Computed values

Task: estimate the PBE result for Cs3BiCl6 in P21/c.
Answer: formation energy per atom -1.70 eV per atom